DFT results

Task: estimate the TM result for W on the vanadium site in B2 VRu (site fraction 1/16).
Answer: N(E) within ~0.4 eV of E_F 1.335 states/eV per atom

Q: What does DFT-r2SCAN give for the rocksalt AgCl(001) surface (Fm3̄m) (thickness t = 10.9 Å)?
A: The electron affinity χ is 4.1 eV.
Experimentally, AgCl (Fm-3m) has an electron affinity of 3 eV.

Q: What does DFT-HSE06 give for Ti₂Mo₃Si₃ (Ibam)?
A: The calculated bandgap is 0.0 eV.

Task: estimate the PBEsol+DMFT result for ZrNbTi6Si8 (P2/m).
Answer: largest paramagnetic-state d-shell local moment at long times 0.132 μB and largest equal-time local magnetic moment of any d shell 1.704 μB

Task: estimate the DFT-HSE06 result for Ba2Mg3Ag (R-3m).
Answer: N(E) within ~0.4 eV of E_F 0.761 states/eV per atom

Q: What does DFT-r2SCAN give for K₂Zn₂ScInCl₁₂ (C2)?
A: The volume per atom is 28 Å³ per atom.

Task: estimate the DFT-r2SCAN result for SmPdP (P6₃/mmc).
Answer: N(E) within ~0.4 eV of E_F 1.124 states/eV per atom, DOS spin polarization near E_F 78.10 % and maximum spin magnetic moment on a single atom 5.515 μB

Task: estimate the HSEsol result for Na₂InGaS₄ (I4̄).
Answer: volume per atom 24 Å³ per atom

Q: What does DFT-r2SCAN give for the (010) surface of Ti2WMoC4 (C2/m) (6.1 Å film)?
A: The WF is 4.1 eV.

Task: estimate the DFT-HSE06 result for a thin (101̄0)-oriented layer of Ta₂Co₃Sn (around 13 Å in thickness, indices relative to the ordered structure's axes, outermost Co exchanged for Ir).
Answer: WF 4.9 eV

Q: What does rVV10 give for a 2D sheet of Sn₂O₃ (R3̄) (thickness of 2 layers)?
A: The electron affinity χ is 2.9 eV.

Q: What does MACE-MPA-0+D3(BJ) (machine-learned potential) give for Hf₂STe₃ (P3̄m1)?
A: The C44 is 13.15 GPa, the highest Γ-point phonon frequency of the simulation cell is 247.0 cm-1 and the Poisson's ratio (Voigt–Reuss–Hill average) is 0.202.

Task: estimate the DFT-r2SCAN result for the Mg₄In₃(0001) surface (P6₃/m) (thickness t = 7.9 Å) (remark: doubtful).
Answer: N(E) within ~0.2 eV of E_F 0.348 states/eV per atom

Task: estimate the DFT-r2SCAN result for Ta₆Al₇ (R3̄m).
Answer: N(E) within ~0.4 eV of E_F 0.566 states/eV per atom

Task: estimate the DFT-r2SCAN result for a neutral I-on-Ge antisite defect in CsGeBrI₂ (P1) (30-atom supercell, elemental reference states) (remark: doubtful: it includes the strain energy of another functional's geometry).
Answer: defect formation enthalpy ΔH_f 1.6 eV

Task: estimate the DFT-r2SCAN result for Zr on the Ta site in TaNb₃P₄ (P1) (site fraction 1/4).
Answer: lattice constant a 4.737 Å, b lattice parameter 6.205 Å, c lattice constant 9.473 Å, average bond length at the dopant site (6 nearest neighbors) 2.599 Å and relative variation of the volume per atom 1.104 %

Q: What does optB88-vdW give for Co substituting for Pt in PtNiAl3 (P3m1) (1 in 6) (remark: doubtful: it includes the strain energy of another functional's geometry)?
A: The substitution energy E_sub is 1.2 eV.

Task: estimate the HISS result for Pt₃Se₄ (I4₁/amd).
Answer: N(E) within ~0.4 eV of E_F 0.141 states/eV per atom

Task: estimate the DFT-PBEsol result for the LuSeO₃F(010) surface (P2₁/m) (thickness t = 10.3 Å).
Answer: surface energy 0.5 J m-2

Task: estimate the DFT-r2SCAN result for Zr₂Zn₃ (P4/mbm).
Answer: volume per atom 18 Å³ per atom

Q: What does DFT-PBEsol give for a neutral Pd-on-In antisite defect in PdAu₄In₂ (Cmmm) (28-atom supercell, elemental reference states)?
A: The defect formation enthalpy ΔH_f is 0.7 eV.

Q: What does DFT-r2SCAN give for Ba₄HfSnRu₂O₁₂ (R3̄m)?
A: The mass per unit volume is 7.117 g cm⁻³, the nearest-neighbor distance averaged over all atoms is 2.186 Å, the lattice constant a is 5.850 Å, the c lattice constant is 29.30 Å, the average distance from Ru to its 6 nearest neighbors is 2.017 Å and the average distance from Sn to its 6 nearest neighbors is 2.074 Å.

Task: estimate the GAM result for a neutral Nb-on-Ga antisite defect in Nb₂Co₂GaBi (I4̄2d) (24-atom supercell, elemental reference states) (remark: doubtful: it includes the strain energy of another functional's geometry).
Answer: defect formation enthalpy ΔH_f 3.7 eV

Task: estimate the HISS result for the Pd₃In(0001) surface (P6₃/mmc) (thickness t = 11.3 Å) (remark: doubtful: it includes the strain energy of another functional's geometry).
Answer: surface energy 1.2 J m-2